Simulation summary

Compound; Case; Method; Remark; Shortest bond from adsorbate Mg to surface Ta [Å]
MgCp2 adsorbed on bare θ-TaN(0001), ending in Ta; coverage 1.12 per nm², intact; vdW-DF2; "partly dissociated, with a bond stretched by over 18%; the surface is metastable, as it has a lower form; at best metastable, as a reacted form is lower in r2SCAN+rVV10"; 2.89